When a Pt adatom on a pseudomorphic monolayer of Ru on Pt(111) is calculated with PBEsol (remark: the added element's arrangement is assumed), the adatom–Ru bond length (shortest) at the most stable site is 2.46 angstrom, the adatom height at the lowest-energy site, relative to the outermost atom of the clean surface is 1.60 angstrom, the Bader charge q in the most favorable site is -0.35 e, the absolute Hirshfeld spin moment of the adatom at its most stable site is 0.00 μB and the E_hcp − E_fcc is -0.070 eV. We ran r²SCAN+rVV10 on an isolated Ti adatom on Ru(0001) under 3% biaxial compressive strain and found that its adatom–Ru bond length (shortest) at the most stable site is 2.36 angstrom, its adatom height at the lowest-energy site, relative to the outermost atom of the clean surface is 1.82 angstrom, its Bader charge q in the most favorable site is 1.14 e, its absolute Hirshfeld spin moment of the adatom at its most stable site is 0.00 μB and its E_hcp − E_fcc is -0.349 eV.